DFT results

When the (201) Zr2WSi2 surface (P4/mbm, no. 127) is calculated with BEEF-vdW, on RPBE's structures, the adsorption energy of H by BEEF-vdW is -1.13 eV.